Simulation summary

| formula | space group | case | functional | nearest-neighbour K–As distance, charge state -2 [Å] | displacement of K from the lattice site in charge state -2 [Å] |
|---|---|---|---|---|---|
| zinc-blende AlAs | F-43m | K on Al's site | DD-RSH-CAM | 2.82 | 1.00 |